Simulation summary

According to r²SCAN, Y₂Zr₄O₁₁ (space group Cc, no. 9) has a formation enthalpy of -3.8 eV/atom.

According to r²SCAN+rVV10, PtIn2Se5 (space group I41) has a formation enthalpy of -0.6 eV/atom.

At the r²SCAN level, SrCuScF6 (space group P-62m) shows a formation enthalpy of -3.5 eV/atom.

According to r²SCAN, AlGe₃N₅ (space group Cm, no. 8) has a formation enthalpy of -0.4 eV/atom.

At the r²SCAN level, BaHgGe₂O₆ (space group Pbcn, no. 60) shows a formation enthalpy of -1.8 eV/atom.

At the r²SCAN level, Cu₂ZrO₃ (space group P2₁/c, no. 14) shows a formation enthalpy of -2.0 eV/atom.

At the r²SCAN level, PdRu2O4 (space group Pmn21) shows a formation enthalpy of -0.8 eV/atom.

According to r²SCAN, SrCaFeNbO6 (space group C2/c) has a formation enthalpy of -2.8 eV/atom.

According to r²SCAN, PtIr₂O₆ (space group R3̄m, no. 166) has a formation enthalpy of -0.6 eV/atom.

At the r²SCAN+rVV10 level, MgTiTe (space group P3m1) shows a formation enthalpy of -0.6 eV/atom.

At the r²SCAN level, Ba3HfO5 (space group P4/nmm) shows a formation enthalpy of -3.1 eV/atom.

According to r²SCAN, Sc₃MgCo₂ (space group P4/mmm, no. 123) has a formation enthalpy of -0.3 eV/atom.

At the optB86b-vdW level, TlAuSe (space group Pmma, no. 51) shows a formation enthalpy of -0.2 eV/atom.

According to r²SCAN+U, Sr₂LaCo₃O₈ (space group Pbcm, no. 57) has a formation enthalpy of -2.2 eV/atom.

At the r²SCAN level, Ag₄RuO₅ (space group P1̄, no. 2) shows a formation enthalpy of -0.4 eV/atom.

At the r²SCAN+rVV10 level, BiSbSe4 (space group P-1) shows a formation enthalpy of -0.3 eV/atom.

At the r²SCAN level, FeGa₂Ti₆O₆ (space group C2/m, no. 12) shows a formation enthalpy of -2.1 eV/atom.

According to r²SCAN, NiRhSe4 (space group P21/c) has a formation enthalpy of -0.4 eV/atom.

At the r²SCAN level, TiCo2Pt (space group Fm-3m) shows a formation enthalpy of -0.3 eV/atom.

According to r²SCAN, Ta₄Ge (space group C2, no. 5) has a formation enthalpy of -0.2 eV/atom.

According to r²SCAN+rVV10, Sn(OH)Br (space group Pnma, no. 62) has a formation enthalpy of -1.1 eV/atom.

According to r²SCAN+rVV10, Sn (space group I4/mmm) (no spin) has a formation enthalpy of 0.1 eV/atom. In the lab, Sn (α, cubic, Fd-3m) shows a formation enthalpy of -2 kJ/mol (relative to β-Sn).

At the r²SCAN+rVV10 level, Mg₃TiSe₅ (space group C2/c, no. 15) shows a formation enthalpy of -1.3 eV/atom.

According to r²SCAN, SrRhN₂ (space group P4/mmm, no. 123) has a formation enthalpy of -0.3 eV/atom.

According to r²SCAN+rVV10, niobium monoselenide (NbSe) (space group P4/nmm, no. 129) has a formation enthalpy of -0.7 eV/atom.

According to r²SCAN, Al2Si (space group P3) has a formation enthalpy of 0.1 eV/atom.

According to r²SCAN, MoMnC (space group Pna2₁, no. 33) has a formation enthalpy of -0.1 eV/atom.

According to r²SCAN+U, pyrochlore Y₂V₂O₇ has a formation enthalpy of -3.2 eV/atom.

According to r²SCAN, FeGa₄ (space group Im3̄m, no. 229) has a formation enthalpy of -0.1 eV/atom.

At the GGA-PBEsol level, MgNi₂Al (space group Fm3̄m, no. 225) shows a formation enthalpy of -0.4 eV/atom.

According to r²SCAN, KAu₃GeS₄ (space group Pbca, no. 61) has a formation enthalpy of -0.5 eV/atom.

According to r²SCAN, ScZn2Ga (space group Cm) has a formation enthalpy of -0.5 eV/atom.